With r2SCAN+rVV10 with HSE06 band edges, we obtain for the hexagonal BeO(101̄0)/trigonal SrMg₂Sb₂(101̄1) interface, lattice match 2 a valence band step from SrMg₂Sb₂ to BeO of -5.05 eV and a conduction band step from SrMg₂Sb₂ to BeO of 3.25 eV.
With r²SCAN, we obtain for NiCuAl₃ (P2/m, monoclinic) a density ρ of 4.83 g/cm3, an energy relative to competing phases of 9 meV/atom, a cohesive energy E_c of 4.31 eV per atom and an electronic DOS g(E_F) of 0.19 per eV per atom.
Calculations on Immm Li2PdO2(001) on P-4m2 InGaAs2(001) [zincblende (100)] with r2SCAN+rVV10 with HSE06 band edges yield a valence band step from InGaAs₂ to Li₂PdO₂ of -1.67 eV and a conduction band step from InGaAs₂ to Li₂PdO₂ of 1.02 eV.
With r2SCAN+rVV10 with HSE06 band edges, we obtain for the rhombohedral MoS₂(0001)/α-Al₄SiC₄(101̄0) interface a valence band step from Al₄SiC₄ to MoS₂ of 0.180 eV and a conduction band step from Al₄SiC₄ to MoS₂ of -0.342 eV.
Calculations on F-43m CdS(110) on Pbcn MgTe2O5(110), fit 2 with r2SCAN+rVV10 with HSE06 band edges yield a valence band step from MgTe₂O₅ to CdS of 0.454 eV and a conduction band step from MgTe₂O₅ to CdS of -0.707 eV.
When the interface of SrF2 with InP is measured, the valence band offset is 6.4 eV (in size, (001) face, photoemission) and the conduction band offset is 3.46 eV (in size, (001) face, photoemission). With r2SCAN+rVV10 with HSE06 band edges, we obtain for the cubic SrF₂(110)/cubic InP(100) interface, lattice match 4 a valence band step from InP to SrF₂ of -5.29 eV and a conduction band step from InP to SrF₂ of 2.40 eV.
With r2SCAN+rVV10 with HSE06 band edges, we obtain for P63/mmc Ti(10-10) on P63/mmc BaNiO3(10-10) (remark: this method failed a lab check: a barrier's change between two metals on one substrate) an n-type SBH of 0.331 eV and a p-type SBH of 2.87 eV.
With r2SCAN+rVV10 with HSE06 band edges, we obtain for the cubic KZnF₃(100)/tetragonal BaTiO₃(100) interface a valence band step from BaTiO₃ to KZnF₃ of -2.00 eV and a conduction band step from BaTiO₃ to KZnF₃ of 1.09 eV.
Calculations on orthorhombic TiSi(210) grown on cubic C(100), lattice match 2 with r2SCAN+rVV10 (remark: this method failed a lab check: work of separation) yield a work of separation of 3.06 J m-2.
Calculations on P63/mmc Ti(0001) on I41/a CaWO4(101) with r2SCAN+rVV10 with HSE06 band edges (remark: this method failed a lab check: a barrier's change between two metals on one substrate) yield an n-type SBH of 0.422 eV and a p-type SBH of 5.16 eV.
With r2SCAN+rVV10 with HSE06 band edges, we obtain for rock-salt LaBi(100) on top of cubic CdF₂(111) (remark: this method failed a lab check: a barrier's change between two metals on one substrate) an n-type SBH of 0.273 eV and a p-type SBH of 4.95 eV.
Calculations on cubic VH₂(111) grown on cubic SrO(100) with r2SCAN+rVV10 (remark: this method failed a lab check: work of separation) yield a work of separation of 0.662 J m-2.
Calculations on Fm-3m LiF(100) on Pnma PrScO3(101), fit 2 with r2SCAN+rVV10 yield a work of separation of 1.08 J m-2, a d_min (film–substrate) of 1.94 Å and a dipole-induced potential shift at the interface of -0.168 eV.
With r2SCAN+rVV10, we obtain for cubic NaBr(110) grown on orthorhombic RuAs₂(010) a work of separation of 0.326 J m-2, a d_min (film–substrate) of 2.78 Å and a dipole-induced potential shift at the interface of -1.15 eV.
Calculations on the tetragonal SmSF(001)/tetragonal ZrO₂(001) interface with r2SCAN+rVV10 with HSE06 band edges (remark: 4f levels left out) yield a valence band step from ZrO₂ to SmSF of 2.22 eV and a conduction band step from ZrO₂ to SmSF of -1.43 eV.
With r2SCAN+rVV10 with HSE06 band edges, we obtain for the cubic Cs₂PtCl₆(110)/tetragonal SrS₂(112) interface a valence band step from SrS₂ to Cs₂PtCl₆ of -2.48 eV and a conduction band step from SrS₂ to Cs₂PtCl₆ of -1.70 eV.